Within HSE06 on r²SCAN geometries, an O atom (bonded to 1 In, 2 Ga and 1 Zn; 3.44 Å from the defect) at interstitial H (charge +1; as a hydroxyl; nearest metals Ga at 2.4 Å, Ga at 2.6 Å, In at 2.7 Å, In at 2.8 Å and Ga at 2.9 Å) in amorphous InGaZnO4 quenched at 270 K/ps (remark: such values missed their lab check; a learned potential made the glass; the sign means little, as η is near 1) is found to have a ¹⁷O quadrupolar coupling constant C_Q of -1.12 MHz.